Calculated properties

| Formula | Case | Theory | Remark | Removal energy at the easiest site found, with any ligands taken from the surface [eV] |
|---|---|---|---|---|
| initially bare C-type (bixbyite) Y2O3(111) after HCl adsorption to a surface coverage of 3.1 per square nanometer | removal of one surface atom as H2O(g), 1.94 nm² slab cell | r²SCAN+rVV10 | not checked against measurements; a rebuilt layer, which a real surface needn't reach; an upper bound | 2.04 |